Simulation summary

We ran DFT (PBEsol) on SrGa<sub>2</sub>Al (Pnma) and found that its elastic Debye temperature is 337.4 K.
When La<sub>5</sub>PbSiO<sub>12</sub> (C2) is calculated with MACE-MPA-0 (machine-learned potential), the elastic Debye temperature is 362.8 K.
When Ba<sub>3</sub>SrSb<sub>4</sub>O<sub>14</sub> (Amm2) is calculated with MACE-MPA-0 (machine-learned potential), the elastic Debye temperature is 360.2 K.
When Ga3Al2P2Sb3 (Cm) is calculated with PET-OMat-S (machine-learned potential), the elastic Debye temperature is 310.8 K.